Calculated properties

Formula; Space group; System; Functional; Remark; Result
In-Ga-Zn oxide (amorphous, 5:1:6 metal atomic ratio); -; Zn atom (bonded to 4 O at 1.92 to 2.00 Å), melt-quench model no. 3, without defects; LAK on r²SCAN geometries; "such values missed their lab check; a learned potential made the glass"; nuclear quadrupole coupling constant C_Q of ⁶⁷Zn 10.9 MHz
aqueous conversion of [Hf(C10H12N2O8)(H2O)2] (dodecahedral, singlet, ligand bound by 2 amine N and 4 carboxyl O) to [Hf(C10H12N2O8)(H2O)] (pentagonal bipyramidal, singlet, ligand bound by 2 amine N and 4 carboxyl O); -; "balanced by liquid water; ligand, in any protonation state: ethylenediaminetetraacetate"; r²SCAN-D4/SMD//B3LYP-D4 with no outer waters; not checked against measurements; Gibbs energy change under standard-state conditions at 25 °C 17.4 kJ mol⁻¹
α-cristobalite SiO2(101) with OSiMe3 and OH coverages of 2.4 and 2.4 nm⁻²; -; intact adsorbed AlCl3, at a coverage of 0.61/nm²; r²SCAN on r²SCAN+rVV10 geometries; one of several forms of this termination; adsorbate-induced VL shift vs. the surface before adsorption 0.57 eV
the aqueous oxidation of the Ge-H bond of Ge(SiH3)F2-H (a cluster model of SiGe) by H2O2; -; 3 further explicit waters, etchant at 1 mol/L, multistep oxidation; LC-ωPBE-D3(BJ)/SMD//B3LYP-D4; "this method missed its lab check; in ωB97M-V/SMD it lies below a neighboring minimum, so is no barrier from that side"; Gibbs energy of activation for TS1 measured from the separated reactants (Ge-O formation and H transfer, 25 °C) 41.9 kJ mol⁻¹
Mg–K pair (neutral atoms, isolated); -; lowest state found, repulsive part of V(R), classical collision of moving K with stationary Mg, lab-frame projectile energy; scalar-relativistic r²SCAN; not checked against measurements; "nuclear stopping cross section at 261 eV 397 eV Å²; nuclear stopping cross section at 783 eV 594 eV Å²; nuclear stopping cross section at 2609 eV 883 eV Å²; nuclear stopping cross section at 7826 eV 1100 eV Å²"
reaction ScCp2* + AlH3Cl* → ScHCp2* + AlH2Cl* on Al/Sc-terminated Al3Sc(111); -; -; r²SCAN+rVV10//rev-vdW-DF2; this method puts whole depositions too far uphill; ΔE_rxn (species adsorbed separately) -0.51 eV
amorphous InGaZnO4 of low density (5.24 g/cm³); -; "O atom (bonded to 4 In; 3.27 Å from the defect) at an O vacancy holding two H (charge +2; as one H on metal and a hydroxyl; the missing O was bonded to 2 In and 2 Zn; nearest metals In at 2.0 Å, In at 2.2 Å, Zn at 2.2 Å, Zn at 2.3 Å and Ga at 3.4 Å)"; r²SCAN; "not checked against measurements; a learned potential made the glass; without the cell's charged background, about 0.2 eV higher per unit of positive charge; with the core hole its sign may differ"; "initial-state O 1s core-level binding energy shift relative to the O average in the defect-free film -0.03 eV; initial-state O 1s core-level binding energy shift relative to the same atom in the defect-free structure 0.15 eV"
Zr(NEtMe)4 adsorbed on bare Ir(111); -; 0.63 intact molecules per nm²; r²SCAN+rVV10; this method missed its lab check; adsorbate binding energy Eb (more negative = stronger binding) -3.97 eV
bare CoSi2(111), ending in a Si-Co-Si trilayer; -; "Cl atom (in Cl3Mo; bonded to Mo, and to Si of the surface; one of 3 alike) of reacted MoCl5 (split into Cl3Mo (on Co and Si), Cl (on Co and Si) and Cl (on Si)), coverage 0.91 per nm²"; PBEsol ΔSCF on r²SCAN+rVV10 geometries; "its lab check passed, but had no case like this; other products may be lower"; EB(Cl 2p3/2) (EF = 0, calibrated to one experimental line) 198.61 eV
the reaction SiI3N(CH3)2* → N(CH3)2* + SiI3* on Si-terminated C49-TiSi2(021) (axes a < c < b); -; -; harmonic transition-state theory on RPBE//rev-vdW-DF2; "the surface itself rearranges; an adsorbate has partly split; only an estimate, as no saddle converged"; log10 of the reverse rate constant in s⁻¹ at 300 °C, per site at unit coverages -4.2
clean (111) surface of copper; -; inhibitor layer of pinacolborane (bound by HBpin → BC6H12O2* + ½ H2), lateral cell area 1.48 nm², 0.7 molecules per square nanometre; r²SCAN+rVV10; -; "mean interatomic distance of the B-Cu bonds to the surface 2.15 Å; mean interatomic distance of the O-Cu bonds to the surface 2.21 Å; mean Q_Bader of a molecule's largest adsorbed fragment -0.11 e; change in the cell's dipole moment from the uninhibited surface (positive if its positive end points outward) 0.71 e Å"
gas-phase dissociative ionization e⁻ + FeCpCl → FeCp⁺ + Cl + 2 e⁻; -; -; r²SCAN-D4//ωB97X-D3(BJ); not checked against measurements; thermodynamic threshold energy at 0 K 11.46 eV
bare Mo(110); -; inhibitor layer of octylphosphonic acid (bound by OctPO3H2 → PC8H18O3* + ½ H2), 1.54 nm² cell; r²SCAN+rVV10; this method missed its lab check on layers' densities and losses; "incremental reaction energy per molecule from 0 to 0.7 molecules per nm² -3.55 eV; incremental reaction energy per molecule from 0.7 to 1.3 molecules per nm² -3.48 eV; incremental reaction energy per molecule from 1.3 to 2 molecules per nm² -3.23 eV; incremental reaction energy per molecule from 2 to 2.6 molecules per nm² -3.10 eV; incremental reaction energy per molecule from 2.6 to 3.3 molecules per nm² -3.62 eV; incremental reaction energy per molecule from 3.3 to 3.9 molecules per nm² -3.85 eV"
WF6/fluorinated m-HfO2(-111) (18.3 F nm⁻²); -; 0.76 intact molecules per nm²; ωB97M-V//r²SCAN+rVV10; "not checked against measurements; the surface is metastable, as it has a lower form; a bond of the surface opens"; adsorbate binding energy Eb (more negative = stronger binding) -0.49 eV
gas-phase abstraction Cu(iPr-amd) + CH3 → Cu(CH3CH(CH3)NC(CH2)NCH(CH3)CH3) + CH4; -; iPr-amd: N,N'-diisopropylacetamidinate; transition-state theory with Eckart tunneling on ωB97M-V//ωB97X-D3(BJ); not checked against measurements; "log10(k∞/cm³ molecule⁻¹ s⁻¹) at 100 °C -18.7; log10(k∞/cm³ molecule⁻¹ s⁻¹) at 200 °C -17.8; log10(k∞/cm³ molecule⁻¹ s⁻¹) at 300 °C -17.1; log10(k∞/cm³ molecule⁻¹ s⁻¹) at 400 °C -16.6"
SiBrI3 on the Si-terminated (110) surface of Mo3Si; -; -; optB88-vdW//rev-vdW-DF2; the same calculation in rev-vdW-DF2 missed its lab check; "adsorption energy ΔE_ads (exothermic negative) -2.49 eV; formation energy relative to HBr(g), SiH4(g), HI(g) and H2(g) -5.31 eV"
O dangling bond (backed by one Si) with F in place of the O near the interface of SiO2 on Si(001) (model 3); -; 5.4 angstroms inside the SiO2 (amorphous) from interface 1; HSE; one site in one model; "total spin magnetization in charge state 0 0.00 Bohr magnetons; shortest interatomic distance from the F atom to a bonded neighbour, Si, charge state 0 1.577 Å; atomic charge of F in the intrinsic atomic orbital basis, charge state 0 -0.55 e"
HexSH adsorbed on β-Si3N4(0001) with 6.0 NH2 and 6.0 NH per nm²; -; coverage 0.67 per nm², intact; ωB97M-V//r²SCAN+rVV10; not checked against measurements; adsorbate binding energy Eb (more negative = stronger binding) -0.69 eV
gas-phase dissociation SeH(iPr)⁺ → Se(iPr) + H⁺; -; -; ωB97M-V//ωB97X-D3(BJ); not checked against measurements; dissociation energy (T = 0 K) 8.03 eV
bilayer of H-MoSTe (S-Mo-Te from the bottom) on MoSe2 in AbA BcB stacking; -; stacking listed bottom to top, anions in uppercase, layers strained to a common in-plane lattice constant; rev-vdW-DF2; not checked against measurements; "potential step (top vacuum minus bottom vacuum) 1282.2 mV; interlayer shear mode frequency in the rigid-layer approximation 19.7 cm^-1; rigid-layer breathing mode frequency 31.2 cm^-1"
bare (0001) surface of α-Al2O3; -; "surface Al atom (bonded to 5 O; 1.5 Å below the adsorbate-free surface's top heavy atom) beside reacted SiMe3F (split into C2H6FSi (on Al and O) and CH3 (on Al)), at a coverage of 0.73/nm²"; HSE06 ΔSCF on r²SCAN+rVV10 geometries; "its lab check passed, but had no case like this; its calibration, in a metal, may not carry over; other products may be lower"; Al 2p3/2 BE (vs. E_vac of the adsorbate-free surface, one-point calibration to experiment) 78.86 eV
LaPtGe; I41md; r2SCAN structure; r²SCAN + Boltzmann transport with a constant mean free path; not checked against measurements; "relative resistivity change in a transverse magnetic field (orbital effect, averaged over three axes, B times mean free path of 100 T nm) 1.4 %; relative resistivity change in a transverse magnetic field (orbital effect, averaged over three axes, B times mean free path of 1000 T nm) 42 %; longitudinal orbital magnetoresistance Δρ/ρ at Bℓ = 100 T nm, averaged over three axes 0.39 %; longitudinal orbital magnetoresistance Δρ/ρ at Bℓ = 1000 T nm, averaged over three axes 10 %"
Si(OEt)4 adsorbed on Si(111), with one H on each top Si atom; -; 0.87 intact molecules per nm²; rev-vdW-DF2//r²SCAN+rVV10; not checked against measurements; adsorbate binding energy Eb (more negative = stronger binding) -0.58 eV
indium zinc oxide (amorphous, 1 In per 1 Zn); -; metal atom (of those within 4 Å) whose 1s level changes most at an O vacancy (charge +2); r²SCAN; "such values missed their lab check, which had only other elements; a learned potential made the glass; some sites aren't minima in HSE06; some sites include a lasting rearrangement of the glass"; "mean absolute ¹¹⁵In NQCC (C_Q) for 7 sites occupied by In 262 MHz; minimum magnitude of the ¹¹⁵In quadrupolar coupling constant C_Q over 7 In sites 176 MHz; ¹¹⁵In quadrupole coupling e²qQ/h (C_Q), largest magnitude among 7 sites occupied by In 397 MHz; ¹¹⁵In NQCC (C_Q) magnitude scatter (1σ, N = 7 In sites) 78 MHz"